Simulation summary

| formula | symmetry | theory | remark | result |
|---|---|---|---|---|
| Cu10Fe2Sc11ZrO25N | Pm | r2SCAN+U | - | largest atomic moment 3.69 μB; magnetisation 0.00 T; lead of parallel spins over the best other order -340 meV per magnetic atom |
| Li2Ti3VN6 (lithium titanium vanadium nitride) | C2/m, monoclinic | r²SCAN | the magnetic order is undecided | largest atomic moment 0.26 μB; magnetisation 0.00 T; size of the spin polarisation at Fermi level 0.00 %; lead of parallel spins over the best other order -2 meV per magnetic atom |
| NiTiB6N6F6 | P312, trigonal | r²SCAN | the magnetic order is undecided | largest atomic moment 1.72 μB; magnetisation 0.11 T; lead of parallel spins over the best other order 0.0 meV per magnetic atom |
| CrXeF6 | P21/c, monoclinic | r2SCAN+rVV10 | - | largest atomic moment 1.54 μB; magnetisation 0.00 T; lead of parallel spins over the best other order -3 meV per magnetic atom |
| Cu5V2O10 | P21/c | r2SCAN+U | - | largest atomic moment 0.70 μB; magnetisation 0.00 T; lead of parallel spins over the best other order -9 meV per magnetic atom |
| Ba2FeNi2N2 (barium iron nickel nitride) | Cmce, orthorhombic | r²SCAN | - | largest atomic moment 2.45 μB; magnetisation 0.00 T; size of the spin polarisation at Fermi level 0.00 %; lead of parallel spins over the best other order -11 meV per magnetic atom |
| ZnMn2SiS5 | P21, monoclinic | r2SCAN+rVV10 | - | largest atomic moment 4.14 μB; magnetisation 0.00 T; lead of parallel spins over the best other order -82 meV per magnetic atom |
| Co3C2 (cobalt carbide) | P-3m1, trigonal | r²SCAN | the magnetic order is undecided | largest atomic moment 2.00 μB; magnetisation 0.00 T; size of the spin polarisation at Fermi level 0.00 %; lead of parallel spins over the best other order 0.0 meV per magnetic atom |